First-principles data

r2SCAN0 gives AgAuAl₂O₄ (P6̄m2) a calculated maximum gap around the Fermi energy of 2.481 eV and a calculated highest occupied to lowest unoccupied eigenvalue gap of 2.481 eV. r²SCAN gives a (101̄0)-cut slab of Rb₂AgRhCl₆ (around 12 Å in thickness, indices relative to the ordered structure's axes, outermost Rb exchanged for Na) an EA of 4.21 eV. mBEEF gives the neutral Mn self-interstitial (Mnᵢ) in MnAt₂ (C2/m) (36-atom supercell) (remark: doubtful: the moment doesn't fit the electron count, so bands are partly filled on this k-mesh) a calculated maximum gap around the Fermi energy of 1.166 eV and a calculated highest occupied to lowest unoccupied eigenvalue gap of 0.000 eV. r2SCAN+SOC gives the neutral C vacancy (V_C) (site 2 of 4) in MoSi₃C₄ (P1) (32-atom supercell, referenced to the pure elements) (remark: doubtful: it includes the strain energy of another functional's geometry) a defect formation enthalpy ΔH_f of 1.65 eV. r2SCAN+D3(BJ)+SOC predicts that YSc6N7 (Immm) has a calculated maximum gap around the Fermi energy of 0.323 eV and a calculated highest occupied to lowest unoccupied eigenvalue gap of 0.323 eV. HSE06 gives ordered In₀.₄Al₀.₆As₀.₈Sb₀.₂ (I4̄m2) a calculated maximum gap around the Fermi energy of 1.357 eV and a calculated highest occupied to lowest unoccupied eigenvalue gap of 1.357 eV. HSE06 predicts that ZrNiCuAl (P3̄m1) has a DOS near E_F (about ±0.4 eV) of 0.398 states/eV per atom. r²SCAN predicts that a Co atom occupying a Pd lattice site (Co_Pd) in B19 TiPd (6.25% Co doping) has a DOS near E_F (about ±0.4 eV) of 1.061 states/eV per atom. MS-B86bl predicts that a Ta atom occupying a Sc lattice site (Ta_Sc) in Sc₂Pd₈Te (P4/mmm) (1 in every 6 substituted) has a DOS near E_F (about ±0.4 eV) of 0.275 states/eV per atom. MACE-MPA-0+D3(BJ) (machine-learned potential) gives BiSeO₃Cl (P2₁2₁2₁) a formation energy per atom of -1.26 eV per atom. HSE06 predicts that Ru₂Ni₂Cu₃ (R3m) has a DOS near E_F (about ±0.2 eV) of 0.536 states/eV per atom. r²SCAN predicts that Ba3HfTiMnO9 (P3m1) has a calculated energy gap of 2.14 eV. r²SCAN gives a S atom occupying a Se lattice site (S_Se) in Ti₅Se₄ (I4/m) (1 in every 12 substituted) an a of 9.658 Å, a unit-cell parameter c of 3.485 Å, a ⟨d_NN⟩ (dopant site, 6-fold coordination) of 2.510 Å and a change in cell volume per atom of -0.784 %. r2SCAN+rVV10 gives ordered InSe₀.₅S₀.₅ (P6̄m2) a calculated maximum gap around the Fermi energy of 0.873 eV and a calculated highest occupied to lowest unoccupied eigenvalue gap of 0.873 eV. N12 gives a neutral interstitial Li atom (Liᵢ) in CaFeGaO₄ (Cmcm) (28-atom supercell, referenced to the pure elements) (remark: doubtful: it includes the strain energy of another functional's geometry) a defect formation enthalpy ΔH_f of -1.17 eV. PBEsol gives a neutral Ga-on-Fe antisite (Ga_Fe) (14-fold site) in Fe₈Ga (I4/mmm) (27-atom supercell) a DOS near E_F (about ±0.4 eV) of 0.884 states/eV per atom, a spin polarisation of the electronic states near the Fermi level of 9.76 %, a total magnetic moment per cell of 46.78 μ_B and a maximum atom-resolved spin moment of 2.231 μ_B. PET-OMat-S (machine-learned potential) predicts that Au₃AgSn₃ (R3̄) has a polycrystalline shear modulus in the Voigt-Reuss-Hill approximation of 9.59 GPa, an E_Hill of 27.12 GPa, a C11 of 73.92 GPa, a C12 of 54.97 GPa, a C13 of 33.09 GPa and a C33 of 79.52 GPa. r²SCAN predicts that Nb₂FePd (P4/mmm) has an a of 2.825 Å and a unit-cell parameter c of 7.535 Å. r2SCAN+D3(BJ) predicts that N substituting for Se (site 5 of 5) in ZrSSe (P3m1) (1 in 15) has a substitutional energy of 1.13 eV. r²SCAN gives YTeO (Cmce) a crystal density of 6.191 g cm⁻³, an average nearest-neighbor distance of 2.459 Å, an a of 13.30 Å, a b-axis lattice constant of 6.142 Å, a unit-cell parameter c of 6.108 Å and a mean separation ⟨d⟩ between yttrium and its 4 closest neighbors of 2.352 Å. r2SCAN+rVV10 predicts that the neutral Ni vacancy (V_Ni) (4-fold site) in CuNi₅Te₈ (I4̄m2) (28-atom supercell) has a DOS near E_F (about ±0.4 eV) of 0.577 states/eV per atom. optB88-vdW predicts that the neutral Sb vacancy (V_Sb) (5-fold site) in Sr₂IrRh₄Sb₃ (P4̄m2) (30-atom supercell) has a DOS near E_F (about ±0.4 eV) of 0.691 states/eV per atom. PBEsol gives Ni₂Al₅(001) surface (C2/c) (thickness t = 9.9 Å) an average nearest-neighbor distance of 2.393 Å, a slab thickness between the outermost nuclei of 8.604 Å and a minimum interatomic distance of 2.273 Å. HSE06 gives NbCuSn (Pnma) a DOS near E_F (about ±0.4 eV) of 0.203 states/eV per atom. MS-B86bl predicts that an Ir atom occupying a Pt lattice site (Ir_Pt) in PtTe (R3̄m) (1 in every 14 substituted) (remark: doubtful: it includes the strain energy of another functional's geometry) has a substitutional energy of 0.98 eV. PBEsol gives NbNiSi₂(100) surface (P4/nmm) (thickness t = 3.5 Å) an average nearest-neighbor distance of 2.340 Å, a slab thickness between the outermost nuclei of 2.362 Å and a minimum interatomic distance of 2.198 Å. PBEsol gives TbPo(110) surface (Fm3̄m) (thickness t = 9.0 Å) a net magnetic moment μ of 2.81 μB/atom. SevenNet-0 (machine-learned potential) predicts that Ba₂Bi₂O₂Te₃(010) surface (C2/m) (thickness t = 6.5 Å) has a γ_surf of 0.37 J m-2. r2SCAN+SOC gives Au₂Ga₂Sn(0001) surface (P6₃/mmc) (thickness t = 12.8 Å) (remark: doubtful) a DOS near E_F (about ±0.2 eV) of 0.407 states/eV per atom. PBEsol+DMFT predicts that LaRhBN(001) surface (P4/nmm) (thickness t = 14.9 Å) has a calculated energy gap of 0.00 eV. LDA gives ordered W₀.₅Mo₀.₅ (P4/nmm) a calculated energy gap of 0.00 eV. r²SCAN predicts that ordered Si₀.₅Ge₀.₁₂₅Sn₀.₃₇₅ (P3m1) has an a of 4.166 Å and a unit-cell parameter c of 13.67 Å.